Calculated properties

Formula  Case  Theory  Remark  Result
clean W(110) surface  reaction Hf(NMe2)4 → C8H23HfN4* + H* (by C-H scission; Hf(NMe2)4 = tetrakis(dimethylamido)hafnium) at a full inhibitor layer of FC6H4NH2 (bound by FC6H4NH2 → C6H5NF* + ½ H2; 2.7 per nm²), less one molecule per cell,, 1.48 nm² periodic slab, gas held at 10 Pa  transition-state theory on r2SCAN+rVV10  not checked against measurements; with estimated vibrations  activation energy for reaction out of the adsorbed state from the Arrhenius equation at 250 °C 0.06 eV; log10(ν / s⁻¹) of the reaction out of the adsorbed state at 250 °C 13.1; log10 of the first-order rate constant for reaction of the adsorbed species, in s⁻¹, at 250 °C 12.5; log kb (base 10, backward reaction, s⁻¹) at 250 °C 3.8; lg of the reactive collision probability at the surface at 250 °C -0.1
clean Ru(0001) surface  full inhibitor layer of (tert-butyl)(dimethylamino)dimethylsilane (bound by SiMe2(tBu)(NMe2) → SiC8H20N* + ½ H2), lateral cell area 1.57 nm², 1.9 molecules per square nanometre  r2SCAN+rVV10  this method missed its lab check on layers' densities and losses  mean ΔE_rxn per molecule -1.46 eV
bare TiN(100) slab  reaction [C4H7O2]* + MoO2Cl2 → Cl* + [C4H7O2]MoO2Cl* at a full inhibitor layer of butanoic acid (bound by nPrCOOH → C4H7O2* + ½ H2; 5.6 per nm²), 1.78 nm² periodic slab, gas held at 10 Pa  transition-state theory on optB88-vdW//r2SCAN+rVV10  not checked against measurements; from a constrained structure, not a true saddle; in the adsorbed product the ligand only bridges to the surface; the adsorbed precursor is ionized, so this holds only at about one per cell; the constraint may raise the top; the product can fall back, so it assumes a further step that takes 1 s; with estimated vibrations  log10 of the site-normalized net reaction rate in s⁻¹ at 250 °C, with competing channels neglected -19.9; log10 of the site-normalized net reaction rate in s⁻¹ at 400 °C, with competing channels neglected -18.8; log10 of the site-normalized net reaction rate in s⁻¹ at 550 °C, with competing channels neglected -18.2
hydroxylated monoclinic HfO2(-111) slab with a terminal OH density of 2.3 nm⁻² and a bridging OH density of 2.3 nm⁻²  HfCl4 adsorbed on a full inhibitor layer of (dimethylamino)trimethylsilane (bound by SiMe3(NMe2) + H* → SiC3H9* + C2H7N; 3.1 per nm²), 1.31 nm² periodic slab model  r2SCAN+rVV10  -  minimum Hf(molecule)–H(inhibitor) distance 3.23 Å; h(Hf) of the precursor above the uppermost heavy atom of the unperturbed layer 2.9 Å; net Bader charge on the adsorbed molecule 0.00 e
bare Cu(111)  full inhibitor layer of dichlorodimethylsilane (bound by SiMe2Cl2 → SiC2H6Cl* + Cl*), 1.48 nm² cell, 2.0 molecules per nm²  RPBE//r2SCAN+rVV10  r2SCAN+rVV10 missed its lab check on layers' densities and losses; this layer may not form  mean ΔE_rxn per molecule 0.70 eV
amorphous SiO2 film surface with an areal OH density of 4.1/nm²  H2O adsorbed on a full inhibitor layer of CF3COOH (bound by CF3COOH + OH* → C2O2F3* + H2O; 3.4 per nm²), 1.45 nm² periodic slab model  HSE06-D3(BJ)//r2SCAN+rVV10  r2SCAN+rVV10 missed its lab check on layers' densities and losses; one patch of a glass that a learned potential made; the slab has a lower form  non-dissociative adsorption energy (negative if bound) -0.52 eV
amorphous Al2O3 with 7.2 OH per nm², carrying the product of O-H* + RuCpEt(CO)2 → O-RuEt(CO)2* + CpH  reaction RuEt(CO)2* + H2 → RuH(CO)2* + C2H6, 1.11 nm² periodic slab, gas held at 10 Pa  transition-state theory on r2SCAN+rVV10  not checked against measurements; a higher saddle may lie on the way; one patch of a glass that a learned potential made; the precursor's own reaction is doubtful; the slab has a lower form  activation energy for reaction out of the adsorbed state from the Arrhenius equation at 250 °C 0.53 eV; log10(ν / s⁻¹) of the reaction out of the adsorbed state at 250 °C 9.8; log10 of the first-order rate constant for reaction of the adsorbed species, in s⁻¹, at 250 °C 4.7; log kb (base 10, backward reaction, s⁻¹) at 250 °C 2.7; lg of the reactive collision probability at the surface at 250 °C -8.1
bare Mo(110)  reaction C5H14NSi* → CH2* + C4H12NSi* at a full inhibitor layer of (dimethylamino)trimethylsilane (bound by SiMe3(NMe2) → SiC5H14N* + ½ H2; 2.0 per nm²), 1.54 nm² cell  optB88-vdW//r2SCAN+rVV10  r2SCAN+rVV10 missed its lab check on layers' densities and losses  barrier height 0.36 eV
H-covered Co(0001) (1 ML, fcc sites)  bis(ethylcyclopentadienyl)ruthenium adsorbed, 0.84 nm² periodic slab model  optB88-vdW//r2SCAN+rVV10  not checked against measurements; crowded by its periodic images  non-dissociative adsorption energy (negative if bound) -1.18 eV
amorphous Si3N4 with 4.3 NH2 and 4.3 NH per 100 Å² of surface  bis(1-dimethylamino-2-propoxo)copper adsorbed, 2.33 nm² periodic slab model  transition-state theory on optB88-vdW//r2SCAN+rVV10  not checked against measurements; one patch of a glass that a learned potential made; the slab has a lower form  Arrhenius E_des for intact molecular desorption at 250 °C 1.37 eV; 150 °C rate constant for desorption as the intact molecule, as log10(k/s⁻¹) 2.2; 250 °C rate constant for desorption as the intact molecule, as log10(k/s⁻¹) 5.4; 350 °C rate constant for desorption as the intact molecule, as log10(k/s⁻¹) 7.5; 450 °C rate constant for desorption as the intact molecule, as log10(k/s⁻¹) 9.0
Ge(100)-2×1:H, with a single H on every dimer atom  reaction Ge-H* + B2H6 → Ge-B2H5* + H2, 1.28 nm² periodic slab, gas held at 10 Pa  transition-state theory on HSE06-D3(BJ)//r2SCAN+rVV10  r2SCAN+rVV10 missed its lab check on sticking probabilities; a higher saddle may lie on the way; other bonds change too; the saddle may be that of another motion  activation energy for reaction out of the adsorbed state from the Arrhenius equation at 250 °C 1.24 eV; log10 of the first-order rate constant for reaction of the adsorbed species, in s⁻¹, at 250 °C -0.2; log kb (base 10, backward reaction, s⁻¹) at 250 °C -1.5; lg of the reactive collision probability at the surface at 250 °C -12.9
bare C54-phase TiSi2(001)  tetrakis(dimethylamido)hafnium adsorbed on a full inhibitor layer of acetic acid (bound by AcOH → C2H3O2* + H*; 3.2 per nm²), less one molecule per cell,, 1.57 nm² periodic slab model  transition-state theory on r2SCAN+rVV10  not checked against measurements; the slab has a lower form; with estimated vibrations  Arrhenius E_des for intact molecular desorption at 250 °C 2.27 eV; 150 °C rate constant for desorption as the intact molecule, as log10(k/s⁻¹) -2.9; 250 °C rate constant for desorption as the intact molecule, as log10(k/s⁻¹) 2.3; 350 °C rate constant for desorption as the intact molecule, as log10(k/s⁻¹) 5.8